Calculated properties

1. PdP2 in C2/c, carriers: electrons: PBEsol, with the gap widened to HSE06's ε_∞ (scissor-corrected to the HSE06 gap) 17.2, ε_static (E_g widened to the HSE06 value) 19.0
2. ζ-Fe2N-type W2C, compare: mixture: RPBE against the same mixture relaxed again energy above the competing-phase mixture (RPBE) 68 meV per atom
3. schafarzikite (FeSb2O4): r²SCAN+U net spin moment 0.00 μB/atom
4. As2TeS2 in C2: r²SCAN+rVV10 E_form -0.09 eV per atom
5. (11-23) Sr3Co2O6 surface in R-3c: r²SCAN (remark: may be polar) surface energy σ 1.03 J/m^2
6. RbCaF3 in Pm-3m: G0W0 with the Bethe-Salpeter equation (from r²SCAN) energy of the lowest-lying direct excitonic state at the G₀W₀+BSE level 9.84 eV, theoretical binding energy of the exciton associated with the optical gap 1.33 eV
7. (041) BaPtIn2 surface in Cmcm: r²SCAN E_vac − E_F 3.11 eV
8. La3Zn2Ge2 in Immm: r²SCAN net spin moment 0.00 μB/atom
9. Ca6Co3RuO12 in R32: r²SCAN+U incompressibility 142 GPa
10. HfPdAl in Amm2: r²SCAN shear elastic modulus 85 GPa, Young modulus 216 GPa
11. In4Te3 in Pnnm: G0W0 with spin-orbit coupling theoretical band gap 0.55 eV [experimental value: band gap = 0.48 eV (In4Se3 type, orthorhombic, direct)]
12. Sr6Y3Cu8FeO22 in P2/m: r²SCAN+U theoretical density 5.78 g/cm³, decomposition energy (negative if stable) 33 meV per atom, DOS(E_F) 0.03 per eV per atom